DFT results

ErMoB4 (Pbam) was studied in DFT-r2SCAN, where its mean Bader basin volume (Er) equals 13.2 Å³, its mean Bader basin volume (Mo) equals 13.1 Å³ and its mean Bader basin volume (B) equals 9.0 Å³.
Within DFT-r2SCAN, Nb4CuC2S (P-6m2) is found to have a width of hyperbolic range of 0.00 eV and a mean interband ε2 from 800 to 2500 nm of 58.
La3Ta2N6 (I4/mmm) was studied in DFT-r2SCAN, where its shear modulus equals 90.1 GPa, its Young's modulus equals 230 GPa, its Poisson ratio equals 0.28, its density equals 8.57 g/cm³, its hydrostatic bulk modulus equals 171 GPa and its universal anisotropy index equals 0.26.
Ba3IrAu (P21/m) was studied in DFT-r2SCAN, where its shear modulus equals 8.6 GPa, its Young's modulus equals 22.9 GPa, its Poisson ratio equals 0.33, its density equals 7.21 g/cm³, its hydrostatic bulk modulus equals 19.3 GPa and its universal anisotropy index equals 2.6.
Within r2SCAN+rVV10, TlSrTeI (R3m) is found to have a field gradient Vzz (Te) of 0.94 ×10²¹ V/m², a field gradient's asymmetry (Te) of 0.00, a field gradient Vzz (I) of 0.51 ×10²¹ V/m², a field gradient's asymmetry (I) of 0.00, a quadrupole coupling size (I) of 8.43 MHz and a highest NQR line (I) of 2.53 MHz.
Cs3VCl7 (P4/mbm) was studied in r2SCAN+U+rVV10, where its field gradient Vzz (V) equals 10.3 ×10²¹ V/m², its field gradient's asymmetry (V) equals 0.01, its quadrupole coupling size (V) equals 12.9 MHz and its highest NQR line (V) equals 2.77 MHz.
Within DFT-r2SCAN, LaPd5P (P4/mmm) is found to have a permittivity at 633 nm (ε1) of 7.0 and a permittivity at 633 nm (ε2) of 21.
Within DFT-r2SCAN, BaPdPt2In4 (R-3m) is found to have a colour CIELAB (L*) of 79, a colour CIELAB (a*) of 7, a colour CIELAB (b*) of 22 and a colour CIELAB (C*) of 23.
PbTiO3 (C2/m) was studied in r2SCAN+rVV10, where its electron mass (at 11° from c) equals 0.42 m_e, its electron mass (along b) equals 0.62 m_e and its electron mass (at 11° from the normal to the bc plane) equals 1.8 m_e.
Within DFT-r2SCAN, Ta8NbW2 (C2/m) is found to have a plasma frequency of 5.68 eV, a rms Fermi velocity of 4.67 ×10⁵ m/s, a resistivity times mean free path of 7.80 ×10⁻¹⁶ Ω m², a lowest plasma frequency of 5.46 eV, a highest plasma frequency of 6.09 eV and a resistivity times mean free path along best axis of 7.03 ×10⁻¹⁶ Ω m².
CaNi4As2 (R-3m) was studied in DFT-r2SCAN, where its absorption of a small sphere in water (400 to 700 nm) equals 25 μm²/μm³ and its absorption of a small sphere in water (700 to 1350 nm) equals 5.8 μm²/μm³.
Within r2SCAN+rVV10, TlSrGeCl5 (C2/c) is found to have a volume of 31 Å³ per atom.
Within r2SCAN+rVV10, K2NaAlSb2 (Ibam) is found to have a mean Bader basin volume (K) of 24.7 Å³, a mean Bader basin volume (Na) of 10.3 Å³, a mean Bader basin volume (Al) of 11.4 Å³ and a mean Bader basin volume (Sb) of 60.0 Å³.
Y2ScAg3 (P4/mmm) was studied in DFT-r2SCAN, where its volume equals 22 Å³ per atom.
Within DFT-r2SCAN, Mg2Zn16Ga (R3m) is found to have a field gradient Vzz (Ga) of -3.62 ×10²¹ V/m², a field gradient's asymmetry (Ga) of 0.00, a quadrupole coupling size (Ga) of 15.0 MHz and a highest NQR line (Ga) of 7.49 MHz.
Within DFT-r2SCAN, Ba2Ag3Zn4In (P-4m2) is found to have a bulk modulus of 49 GPa.
Within DFT-r2SCAN, Sc2Ni2Sn (P4/mbm) is found to have a mean Bader basin volume (Sc) of 10.9 Å³, a mean Bader basin volume (Ni) of 18.3 Å³ and a mean Bader basin volume (Sn) of 25.7 Å³.
LaYIrGa (Amm2) was studied in DFT-r2SCAN, where its volume equals 24 Å³ per atom.
SrY3(BO3)4 (R32) was studied in DFT-r2SCAN, where its elastic constant (C11) equals 205 GPa, its elastic constant (C12) equals 111 GPa, its elastic constant (C13) equals 82.4 GPa, its elastic constant (C33) equals 122 GPa, its elastic constant (C44) equals 31.8 GPa and its elastic constant (C14) equals 26.7 GPa.
Within r2SCAN+rVV10 shifted to the HSE06 gap, CaB2Se6 (Cmce) is found to have a refractive index at long wavelengths of 2.49, an electronic permittivity of 6.20, a refractive index at 589 nm of 2.69, a birefringence at long wavelengths of 0.274, a birefringence at 589 nm of 0.345 and an onset of direct absorption at 1 per μm of 2.63 eV.
Within DFT-r2SCAN, La3InC (Pm-3m) is found to have a band centre from the Fermi level (filled shells, In 5p) of -0.80 eV, an electrons per atom (filled shells, C 2p) of 3.1 and a band centre from the Fermi level (filled shells, C 2p) of -1.62 eV.
Within DFT-r2SCAN, SrAg8Al4 (I4/mmm) is found to have a unscreened plasma energy of free electrons of 4.85 eV, a least unscreened plasma energy over polarisations of 4.61 eV, a plasmonic quality −ε1/ε2 at 633 nm of 0.79, a sunlight absorbed by an opaque piece of 30 %, a daylight through a 10 nm film of 27 % and a width of hyperbolic range of 0.00 eV.
ScPt5Zn4 (P4/mmm) was studied in DFT-r2SCAN, where its formation energy equals -0.8 eV per atom.
Within r2SCAN+rVV10, C10H14CoN8O2 (C2/m) is found to have a formation energy of -0.1 eV per atom.
Within DFT-r2SCAN, LaPtCrO6 (P-31c) is found to have a mean spins with what they induce (Cr) of 1 μB.
Within r2SCAN+rVV10, ScInCl6 (C2) is found to have an energy above hull of 12 meV/atom, a cohesive energy of 3.82 eV/atom and a density of 2.96 g/cm³.
Within r2SCAN+rVV10, InSbS3 (Pnma) is found to have a hole mass (along b) of 0.83 m_e, a hole mass (along c) of 1.4 m_e and a hole mass (along a) of 3.2 m_e.
Within DFT-r2SCAN, YMn2BC (Cm) is found to have a bulk modulus of 138 GPa.
Pt3GaSi2 (P21/m) was studied in DFT-r2SCAN, where its mean Bader charge (Pt) equals -1.06 e, its mean Bader charge (Ga) equals 0.75 e and its mean Bader charge (Si) equals 1.21 e.
Within r2SCAN shifted to the HSE06 gap with spin–orbit coupling, Fr5NpO6 (C2/m) is found to have a refractive index at 589 nm (along a) of 1.95, a refractive index at 589 nm (along b) of 1.96 and a refractive index at 589 nm (perpendicular to the ab plane) of 1.98.
Sr2CdBr6 (P-3) was studied in r2SCAN+rVV10, where its volume equals 29 Å³ per atom.
Within r2SCAN+rVV10, CsAgBrF (P63mc) is found to have a mean Bader charge (Cs) of 0.87 e, a mean Bader charge (Ag) of 0.53 e, a mean Bader charge (Br) of -0.58 e and a mean Bader charge (F) of -0.83 e.